First-principles data

We ran VASP (PBEsol) on aluminum-doped 4H-SiC with a doping concentration of 10^20.7 cm⁻³, grown at 1350 °C, an anion share of 1 and a hydrogen pressure of 10^−1 bar (remark: hydrogen from H2 or its compound with the anion, whichever gives it the lower chemical potential) and found that its log10 p (cm^-3) is 20.70, its EA − EV is 0.160 eV and its μ − μ_sat is 0.673 eV.